RPBE gives Zn adatom at a close-packed Ir(100) step (remark: the same calculation in r2SCAN+rVV10 missed its lab check on metal adatoms) an E_ads at the step foot (vs. free atom, negative = bound) of -2.130 eV.

r²SCAN+rVV10 predicts that Pd/Ru(0001) (single adatom, B step, triangular microfacet) (remark: this method missed its lab check on metal adatoms; the slab's magnetism may be an artefact) has an E_ads at the step foot (vs. free atom, negative = bound) of -4.762 eV.

RPBE gives a single Ti adatom at an A step (with a square microfacet) of Ag(111) (remark: the same calculation in r2SCAN+rVV10 missed its lab check on metal adatoms; the adatom is metastable, as it's lower once it enters or rearranges the surface) an E_ads at the step foot (vs. free atom, negative = bound) of -2.908 eV.

DFT (PBEsol) gives Bi adatom at a close-packed Rh(100) step (remark: the same calculation in r2SCAN+rVV10 missed its lab check on metal adatoms) an E_ads at the step foot (vs. free atom, negative = bound) of -5.570 eV.

DFT (PBEsol) predicts that a single Sb adatom at a B step (with a triangular microfacet) of Au(111) (remark: not checked against measurements) has an E_ads at the step foot (vs. free atom, negative = bound) of -4.084 eV.

r²SCAN+rVV10 predicts that one Fe adatom at the A step of Co(0001), the step with a square microfacet (remark: this method missed its lab check on metal adatoms) has an E_ads at the step foot (vs. free atom, negative = bound) of -4.647 eV.

r²SCAN+rVV10 predicts that one Pd adatom at the A step of Pt(111), the step with a square microfacet (remark: this method missed its lab check on metal adatoms; the slab's magnetism may be an artefact) has an E_ads at the step foot (vs. free atom, negative = bound) of -4.457 eV.

RPBE predicts that a single Zr adatom at a B step (with a triangular microfacet) of Zr(0001) (remark: the same calculation in r2SCAN+rVV10 missed its lab check on metal adatoms; the program warned about an electronic state; the slab's magnetism may be an artefact) has an E_ads at the step foot (vs. free atom, negative = bound) of -5.478 eV.

DFT (PBEsol) gives a single Nb adatom at an A step (with a square microfacet) of Cu(111) (remark: the same calculation in r2SCAN+rVV10 missed its lab check on metal adatoms; the adatom is metastable, as it's lower once it enters or rearranges the surface) an E_ads at the step foot (vs. free atom, negative = bound) of -5.271 eV.